DFT results

## orthorhombic Ca2SnO4 (Pbam), Mn at the Ca position, sublattice concentration 1/8
DFT-PBEsol results
net spin magnetic moment per cell: 5 μ_B
maximum spin magnetic moment on a single atom: 4.318 μ_B

## L12 TiAl3 (111) surface (Pm-3m), d_slab = 11.4 Å
EAM (force field) results
surface energy per unit area: 0.92 J m⁻²

## AgAl (C2/m), neutral Al vacancy (next to 4 Ag and 8 Al), 24-atom cell, Ag-rich
DFT-r2SCAN results
formation enthalpy: 0.79 eV

## hexagonal LaScO3 (11-20) surface (P-6m2), d_slab = 17.8 Å
DFT-r2SCAN results
ionization potential (IP): 5.03 eV

## hexagonal GeSb4Te7, Ir at the Ge position, sublattice concentration 1/4
DFT-HSE06 results
remark: doubtful: it includes the strain energy of another functional's geometry
substitutional energy: 0.46 eV

## tetragonal La2ZnN2 (I4/mmm), O at the N position, sublattice concentration 1/10
DFT (LDA) results
remark: doubtful: it includes the strain energy of another functional's geometry
substitutional energy: -2.76 eV

## monoclinic Zr5TiC6 (100) surface (C2/m), d_slab = 6.9 Å
DFT-HSE06 results
theoretical electronic band gap: 0.00 eV

## Ba2In5Al2Ga (P-4m2)
PET-OMAD-S (machine-learned potential) results
isotropic shear modulus μ (Hill approximation): 7.47 GPa
E_VRH: 21.18 GPa
second-order elastic constant C11: 55.89 GPa
second-order elastic constant C12: 33.93 GPa
second-order elastic constant C13: 33.32 GPa
second-order elastic constant C33: 73.61 GPa

## orthorhombic Rh5In6 (Immm), Pb at the In position (12-fold site), 16.7% Pb-doped
DFT (LDA) results
density of states within about 0.4 eV of the Fermi energy: 0.509 states/eV per atom

## tetragonal La2ScPt3Si4 (P-4m2), neutral La-site vacancy, periodic cell with 30 atoms
mBEEF results
density of states within about 0.4 eV of the Fermi energy: 0.461 states/eV per atom

## RbKCl2 (Fm-3m)
PET-OMAD-S+D3(BJ) (machine-learned potential) results
atomic volume: 26.1 Å³ per atom

## trigonal Pt3S2Se2Te2 (P3m1), As at the Se position (site 1 of 2), sublattice concentration 1/8
r2SCAN+D3(BJ) results
a: 3.789 Å
c lattice constant: 15.21 Å
avg. dopant–NN distance (3 neighbors): 2.521 Å
relative variation of the volume per atom: -1.215 %

## monoclinic IrCo2Cu2Al5 (010) surface (C2/m), d_slab = 8.0 Å
MS1 results
WF: 4.64 eV

## Zr5S8 (R-3m), Cl substituting for S (4-fold site), 1 in 32
HISS results
remark: doubtful: the cells may differ in a second way, such as a distortion that only some of them made, so their differences needn't come from the stated change
density of states within about 0.4 eV of the Fermi energy: 0.146 states/eV per atom

## Ni3InSn5 (P6/mmm)
r2SCAN+SOC results
density of states within about 0.4 eV of the Fermi energy: 0.565 states/eV per atom

## trigonal Cd2HgS3 (11-20) surface (P3m1), d_slab = 6.2 Å
PET-OMAD-S (machine-learned potential) results
surface energy per unit area: 0.39 J m⁻²

## orthorhombic La4Te7 (Cmm2), neutral La-site vacancy, 33-atom host supercell, La-rich regime
PET-MAD-S 1.6 (machine-learned potential) results
formation enthalpy: 5.14 eV

## orthorhombic Ca2MgPt4Ge3 (C222), neutral Pt-site vacancy (site 2 of 3), periodic cell with 30 atoms
HISS results
density of states within about 0.4 eV of the Fermi energy: 0.351 states/eV per atom

## orthorhombic VNi3 (100) surface (Pmmn), d_slab = 4.0 Å
HSE12s results
remark: doubtful: it includes the strain energy of another functional's geometry
surface energy per unit area: 2.29 J m⁻²

## hexagonal ordered Sr0.5Ca0.5Ni2Sn (P-6m2)
DFT-r2SCAN results
density of states within about 0.4 eV of the Fermi energy: 0.623 states/eV per atom

## tetragonal MgCoGe (100) surface (P4/nmm), d_slab = 17.3 Å
HISS results
theoretical electronic band gap: 0.00 eV

## hexagonal NbAu2 (P6/mmm)
LDA (VWN) results
density of states within about 0.4 eV of the Fermi energy: 0.379 states/eV per atom

## Ba3Ag5, (110)-oriented slab, thickness: approx. 9 Å
mTASK results
WF: 1.99 eV

## Cs3RbNa2As2 (P3m1), (11-20) surface, 13.5 Å film
DFT-HSE06 results
theoretical electronic band gap: 0.47 eV

## hexagonal Ti4C2SbP (11-20) surface (P-6m2), d_slab = 4.8 Å
DFT-HSE06 results
density of states within about 0.2 eV of the Fermi energy: 0.263 states/eV per atom

## monoclinic La6PtSe5 (C2/m), Sr at the La position (site 1 of 2), sublattice concentration 1/18
DFT-r2SCAN results
density of states within about 0.4 eV of the Fermi energy: 0.611 states/eV per atom

## cubic TaMn2Ga (Fm-3m), Ti at the Ta position, sublattice concentration 1/8
SCAN+rVV10 results
remark: doubtful: it includes the strain energy of another functional's geometry
substitutional energy: -0.60 eV

## rhombohedral Ni3Au2In2 (0001) surface (R-3m), d_slab = 20.0 Å
DFT-HSE06 results
theoretical electronic band gap: 0.00 eV

## CoNi2 (C2/c), (010) surface, 11.0 Å film
DFT-PBEsol results
WF: 4.52 eV

## cubic HfRu3C (Pm-3m), neutral C-site vacancy, periodic cell with 40 atoms
DFT-r2SCAN results
average outward displacement of the defect's nearest neighbors: -0.008 Å
greatest distance moved by any host atom: 0.077 Å

## FeCo2Ga (P4/mmm)
DFT-r2SCAN results
a: 3.984 Å
c lattice constant: 2.893 Å

## rhombohedral CoPtGe4 (11-20) surface (R-3m), d_slab = 8.1 Å
r2SCAN+rVV10 results
density of states within about 0.2 eV of the Fermi energy: 0.515 states/eV per atom